Calculated properties

Compound & Symmetry & Case & Method & Remark & Result \\
\hline
hafnium dioxide & Pca2$_{1}$, No. 29 & La-for-Hf substitution neighboring a Ta-for-Hf substitution, ground-state structure at each charge state q & HSE06 & the supercell may bias an open shell's anisotropy; not checked against measurements & slope of defect formation energy vs. (001) biaxial tensile strain, charge state -3, Fermi level at VBM -205 meV/%; strain sensitivity of the charged-state formation energy at the VBM, q = -3, uniaxial tensile stress along [100], signed per unit tensile strain -26 meV/% \\
θ-aluminium oxide & C2/m, No. 12 & F-for-O substitution neighboring a Hf-for-Al substitution, ground-state structure at each charge state q & r2SCAN & the supercell may bias an open shell's anisotropy; not checked against measurements & slope of defect formation energy vs. (001) biaxial tensile strain, charge state -1, Fermi level at VBM -275 meV/%; strain sensitivity of the charged-state formation energy at the VBM, q = -1, uniaxial tensile stress along [100], signed per unit tensile strain -94 meV/% \\